[r2SCAN] LaGa6 (P4/nbm), (100) surface: surface formation energy = 0.75 J m⁻²